First-principles data

crystal; case; method; remark; charge state stable throughout the band gap of In0.5Ga0.5As [e]
a Ga dangling bond (backed by three As) with Si in place of the Ga near the interface of Al2O3 on In0.5Ga0.5As(110); 0.8 Å into the In0.5Ga0.5As from interface 2, the lower (110) face of In0.5Ga0.5As against Al2O3; r²SCAN; "one site in one model; shallow levels aren't counted"; 1